Simulation summary

1. isolated Sb adatom on clean β-Mo2N(001), prior to any reaction with the substrate: GGA-PBEsol (remark: the same calculation in r2SCAN+rVV10 missed its lab check) binding energy against the free atom (positive if bound) 4.93 eV